Simulation summary

GaLaO$_6$Sc$_2$ (R3), in the LaGaAl$_2$O$_6$ lattice; HSE; calculated smallest direct gap: 6.514 eV
ScBi2AlO6 (R-3); MACE-MPA-0 (machine-learned potential); elastic stiffness c44: 51.26 GPa; VRH Poisson's ratio: 0.231; v$_L$ (polycrystal): 4.946 km/s; polycrystalline transverse sound velocity: 2.925 km/s; Debye temperature from elastic constants: 412.8 K
BaSrCuO3 (Imm2); PBE+rVV10L; DOS near E$_F$ (about ±0.2 eV): 0.116 states/eV per atom
Al$_3$Co (P4/mmm), under biaxial strain of +0.8% in the (001) plane; PET-OMat-S (machine-learned potential) (remark: without LO-TO splitting); top zone-centre optical mode: 289 cm-1
BiCu$_3$ (Fm$\bar{3}$m); GGA-PBEsol (remark: doubtful: the cell is unstable against strain in DFT); elastic stiffness c11: 86.77 GPa; elastic stiffness c12: 113.4 GPa; elastic stiffness c44: -22.31 GPa
rhombohedral GaTaC2 (#160), using the GaVC2 cell parameters; MACE-MPA-0 (machine-learned potential) (remark: without LO-TO splitting); top zone-centre optical mode: 641 cm-1
GeO$_4$Si (P2$_1$/c); SevenNet-l3i5 (machine-learned potential); volume: 8.8 A^3/atom
AlC$_2$GeTi$_4$ (P$\bar{6}$m2); AM05; DOS near E$_F$ (about ±0.2 eV): 0.386 states/eV per atom
AlGa$_2$P$_3$ (C222), under biaxial strain of +3% in the (010) plane; PET-OMAD-S (machine-learned potential); strain energy: 12.78 meV per atom; average in-plane normal stress (+ tensile, − compressive): 3.295 GPa
wurtzite BeO (P63mc), +3% uniaxial strain along [11-20]; GGA-PBE; strain energy: 6.847 meV per atom; axial stress under uniaxial loading (tensile positive): 10.65 GPa
GaHgInSe$_4$ (Aem2), P = 2 GPa; LDA; volume: 24.8 A^3/atom
Ag$_3$CuNi$_2$Sn$_2$ (P$\bar{4}$m2), under biaxial strain of +1.6% in the (001) plane, other dimensions fixed; r²SCAN; DOS near E$_F$ (about ±0.2 eV): 0.420 states/eV per atom
Hg$_4$Se$_5$Zn (R3m); Stillinger-Weber (force field); modulus of rigidity (Hill average): 19.86 GPa; VRH-averaged elastic modulus E: 53.14 GPa; elastic stiffness c11: 87.42 GPa; elastic stiffness c12: 42.74 GPa; elastic stiffness c13: 37.50 GPa; elastic stiffness c33: 82.42 GPa
trigonal indium gallium aluminum antimonide (In2GaAlSb4) (P3m1), biaxially strained by -1.2% in the (0001) plane; PET-MAD-S 1.6 (machine-learned potential); volume: 31.5 A^3/atom
hcp iron; GGA-PBE; DOS near E$_F$ (about ±0.2 eV): 1.146 states/eV per atom; Fermi velocity averaged over the Fermi surface: 3.887 10⁵ m/s
N$_2$TaTi (Imm2), Imm2 configuration, 75% heteroatomic pairs; LDA (remark: doubtful: it includes the strain energy of another functional's geometry); energy difference ΔE with respect to the Imm2 arrangement having 62% dissimilar-atom pairs: -9.412 meV per atom